Computed values

crystal; space group; case; method; remark; result
ordered Hg₀.₂₅Zn₀.₇₅S₀.₇₅Te₀.₂₅; No. 156; (112̄0) face, slab thickness = 10.0 Å; DFT (PBEsol); -; γ_surf 0.21 J/m²
Au1 Sr4 Zn3; No. 25; neutral interstitial Xe, relative to the pure elements, supercell of 32 atoms; r²SCAN+SOC; doubtful: it includes the strain energy of another functional's geometry; ΔEf 3.01 eV
Au1 Hf3 Sb2 Zr3; No. 189; -; HSE06 hybrid DFT; -; near-Fermi-level density of states (DOS, window half-width ≈ 0.2 eV) 0.450 states/eV per atom
Ba1 Ge3 Se2 Te2; No. 6; -; DFT (PBEsol); -; "calculated density 5.775 g/cc; average nearest-neighbor distance 2.693 Å; mean nearest-neighbour distance of Se 2.509 Å; mean nearest-neighbour distance of Te 2.823 Å"